Simulation summary

According to DFT (r2SCAN), an O dangling bond (backed by one Si) with added F near the interface of SiO2 on the polar faces of 4H-SiC (depth 3.3 Å from interface 1 into amorphous SiO₂, 4H-SiC Si face (0001)) (remark: one site in one model; shallow levels aren't counted; a lower structure may be missing; the passivant doesn't stay bonded at the defect; the defect moves or rebonds away from this site; a charge that is stable in HSE06 wasn't tried in r2SCAN; its depth differs with its charge) has a stable charge with the Fermi level at the VBM of 4H-SiC of -1 e and a stable charge with the Fermi level at the CBM of 4H-SiC of -2 e.